DFT results

MACE-MPA-0 (machine-learned potential) predicts that tetragonal Ir8Hf (I4/mmm) (remark: without LO-TO splitting) has a maximum zone-center phonon frequency (no LO-TO splitting) of 165 1/cm.
PET-OMat-S (machine-learned potential) gives Sr2Ru2CP2 (C2/m) (remark: without LO-TO splitting) a maximum zone-center phonon frequency (no LO-TO splitting) of 816 1/cm.
DFT-r2SCAN gives InGa3Al2N6 (C222) (-3% biaxial strain in the (001) plane, other dimensions held) (remark: without LO-TO splitting) a maximum zone-center phonon frequency (no LO-TO splitting) of 781 1/cm.
PET-OMat-S (machine-learned potential) predicts that UPAs (P4/nmm) (remark: without LO-TO splitting) has a maximum zone-center phonon frequency (no LO-TO splitting) of 282 1/cm.
DFT-PBEsol gives rhombohedral Ga4Cd5Au (R-3m) (remark: without LO-TO splitting) a maximum zone-center phonon frequency (no LO-TO splitting) of 136 1/cm.
r2SCAN+D3(BJ) predicts that C18H10Br2N2O4 (P21/c) (at 1 GPa) (remark: doubtful: the cell's symmetry or starting geometry may have kept it from a lower structure; without LO-TO splitting) has a maximum zone-center phonon frequency (no LO-TO splitting) of 3231 1/cm.
SevenNet-l3i5+D3(BJ) (machine-learned potential) gives cubic Ga6Ba4O12S (I-43m) (remark: without LO-TO splitting) a maximum zone-center phonon frequency (no LO-TO splitting) of 783 1/cm.
Stillinger-Weber (force field) predicts that Cd5Hg3Se6Te2 (R3m) (remark: without LO-TO splitting) has a maximum zone-center phonon frequency (no LO-TO splitting) of 249 1/cm.
r2SCAN+D3(BJ) gives orthorhombic CBr4N2S3 (Pna21) (remark: without LO-TO splitting) a maximum zone-center phonon frequency (no LO-TO splitting) of 1341 1/cm.
MACE-MPA-0 (machine-learned potential) predicts that rhombohedral CoOs3Nb2 (R-3m) (remark: without LO-TO splitting) has a maximum zone-center phonon frequency (no LO-TO splitting) of 255 1/cm.
SevenNet-l3i5+D3(BJ) (machine-learned potential) gives triclinic Sc2Si4O11 (P-1) (remark: without LO-TO splitting) a maximum zone-center phonon frequency (no LO-TO splitting) of 1058 1/cm.
Stillinger-Weber (force field) predicts that Cd2Zn5S7 (R3m) (remark: without LO-TO splitting) has a maximum zone-center phonon frequency (no LO-TO splitting) of 459 1/cm.